First-principles data

- zinc-blende ZnS (F-43m, cubic): PBE energy difference ΔE with respect to the P63mc phase 0.04 meV per atom
- SiC (P-6m2, hexagonal): PET-MAD-S 1.6 (machine-learned potential) energy difference ΔE with respect to the P63mc phase 1412 meV per atom